{"formula": "orthorhombic ZnCdHg2SeTe3", "sg": "Pmm2", "xc": "PBEsol+D3", "minimum optical phonon frequency ω_min at the Γ point (imaginary modes negative) [cm⁻¹]": 16.43}
{"formula": "cubic magnesium titanium fluoride (MgTiF6)", "sg": "Fm-3m", "xc": "PET-MAD-S 1.6+D3(BJ) (machine-learned potential)", "minimum optical phonon frequency ω_min at the Γ point (imaginary modes negative) [cm⁻¹]": -36.51}
{"formula": "trigonal intermetallic IrAg2CuAl4", "sg": "P3m1", "case": "ε_[11-20] = -0.8%, uniaxial", "xc": "PET-MAD-S 1.6 (machine-learned potential)", "minimum optical phonon frequency ω_min at the Γ point (imaginary modes negative) [cm⁻¹]": 44.51}
{"formula": "hexagonal Mg2ZnBN3", "sg": "P63/mmc", "xc": "DFT (PBEsol)", "minimum optical phonon frequency ω_min at the Γ point (imaginary modes negative) [cm⁻¹]": 26.59}
{"formula": "tetragonal iridium tungsten oxide (IrWO5)", "sg": "I4mm", "xc": "DFT (PBEsol)", "minimum optical phonon frequency ω_min at the Γ point (imaginary modes negative) [cm⁻¹]": -30.88}
{"formula": "monoclinic C2BiO3", "sg": "C2/m", "case": "biaxially strained by -0.8% in the (100) plane", "xc": "MACE-MPA-0+D3(BJ) (machine-learned potential)", "minimum optical phonon frequency ω_min at the Γ point (imaginary modes negative) [cm⁻¹]": 50.11}
{"formula": "hexagonal Nb6As5P", "sg": "P-62m", "case": "cell parameters taken from Mo6As5P", "xc": "r2SCAN meta-GGA", "minimum optical phonon frequency ω_min at the Γ point (imaginary modes negative) [cm⁻¹]": 142.9}
{"formula": "orthorhombic cesium thallium chloride (Cs2TlCl3)", "sg": "Immm", "case": "(001)-plane biaxial strain: +1.5%, cell clamped out of plane", "xc": "HSE06 hybrid DFT", "minimum optical phonon frequency ω_min at the Γ point (imaginary modes negative) [cm⁻¹]": -52.21}
{"formula": "Rh5Pt", "sg": "Cmmm", "xc": "r2SCAN meta-GGA", "minimum optical phonon frequency ω_min at the Γ point (imaginary modes negative) [cm⁻¹]": 132.6}
{"formula": "D022 VNi3", "case": "ε_[001] = -0.8%, uniaxial", "xc": "CHGNet 0.3.0 (machine-learned potential)", "minimum optical phonon frequency ω_min at the Γ point (imaginary modes negative) [cm⁻¹]": 126.6}
{"formula": "trigonal silver sodium tantalum oxide (Ag2NaTa3O9)", "sg": "P-3m1", "xc": "MACE-MPA-0+D3(BJ) (machine-learned potential)", "minimum optical phonon frequency ω_min at the Γ point (imaginary modes negative) [cm⁻¹]": -50.39}
{"formula": "rhombohedral intermetallic Ta2TiNb3", "sg": "R-3m", "xc": "HSE06 hybrid DFT", "minimum optical phonon frequency ω_min at the Γ point (imaginary modes negative) [cm⁻¹]": 105.8}
{"formula": "orthorhombic Ga2AlAsSb2", "sg": "Imm2", "case": "cell parameters taken from Ga2AlPSb2", "xc": "r2SCAN meta-GGA", "minimum optical phonon frequency ω_min at the Γ point (imaginary modes negative) [cm⁻¹]": 59.88}
{"formula": "NiCuP2", "sg": "P-3m1", "xc": "r2SCAN meta-GGA", "minimum optical phonon frequency ω_min at the Γ point (imaginary modes negative) [cm⁻¹]": 79.55}
{"formula": "CaN2Cl2", "sg": "C2/m", "xc": "vdW-DF3-opt2", "minimum optical phonon frequency ω_min at the Γ point (imaginary modes negative) [cm⁻¹]": 34.77}
{"formula": "orthorhombic Sc2AsSe", "sg": "Pmmn", "xc": "DFT-LDA", "minimum optical phonon frequency ω_min at the Γ point (imaginary modes negative) [cm⁻¹]": 89.85}